Simulation summary

HSE06 run on RbKCa2As2 (space group P4mm) (remark: doubtful) finished: harmonic mean of the directional hole effective masses = 1.236 m_0
PBEsol run on CsKLi2Se2 (space group P4mm) finished: harmonic mean of the directional hole effective masses = 0.872 m_0, GH = 11.77 GPa, Hill-averaged Young's modulus = 29.44 GPa, elastic stiffness constant C11 = 45.57 GPa, elastic stiffness constant C12 = 8.38 GPa
LDA run on NaBeP (space group P-6m2) finished: harmonic mean of the directional hole effective masses = 0.566 m_0, GH = 36.82 GPa, Hill-averaged Young's modulus = 91.02 GPa, elastic stiffness constant C11 = 189.4 GPa, elastic stiffness constant C12 = 44.39 GPa
PBEsol run on Ga3Al3P2As4 (space group P3m1) finished: harmonic mean of the directional hole effective masses = 0.209 m_0, GH = 42.51 GPa, Hill-averaged Young's modulus = 107.3 GPa, elastic stiffness constant C11 = 137.9 GPa, elastic stiffness constant C12 = 50.34 GPa
r²SCAN run on KICl2 (potassium dichloroiodate) (space group P6_3/mmc) finished: harmonic mean of the directional hole effective masses = 1.927 m_0
r2SCAN+D3(BJ)-ATM run on Sc2Hf2O7 (space group C2/m) finished: harmonic mean of the directional hole effective masses = 2.026 m_0
GFN1-xTB (tight binding) run on Mo3S5Se (space group R3) (remark: doubtful: it relaxed to a cell whose proportions differ from the given one's by over 8%) finished: harmonic mean of the directional hole effective masses = 1.465 m_0, GH = 16.23 GPa, Hill-averaged Young's modulus = 43.72 GPa, elastic stiffness constant C11 = 128.8 GPa, elastic stiffness constant C12 = 42.43 GPa
LDA run on Ca2HgSSe2 (space group Cmc2_1) finished: harmonic mean of the directional hole effective masses = 0.936 m_0
PBEsol run on GaAsO4 (gallium arsenate) (space group Cmmm) finished: harmonic mean of the directional hole effective masses = 1.298 m_0, GH = 111.7 GPa, Hill-averaged Young's modulus = 283.2 GPa, Poisson's ratio from the Hill-averaged bulk and shear moduli = 0.267, polycrystalline longitudinal sound velocity = 7.685 km s⁻¹, polycrystalline transverse sound velocity = 4.330 km s⁻¹
PBEsol run on Lu4Te5S (space group Pm) finished: harmonic mean of the directional hole effective masses = 0.245 m_0, GH = 17.82 GPa, Hill-averaged Young's modulus = 45.55 GPa, ω_max(Γ) of the simulation cell = 258.4 cm-1, mixing energy relative to Lu2Te3 and Lu2S3 in the P21/m structure = 5.974 meV per atom, Poisson's ratio from the Hill-averaged bulk and shear moduli = 0.278
r²SCAN run on RbKAu2SeS (space group Amm2) finished: harmonic mean of the directional hole effective masses = 0.874 m_0
r²SCAN run on K3Sc2AlSb3H3 (space group R3) (remark: doubtful) finished: harmonic mean of the directional hole effective masses = 4.499 m_0